First-principles data

We ran r2SCAN on PrRh4B4 (P42/nmc) and found that its cell volume per atom is 12.0 A^3/atom.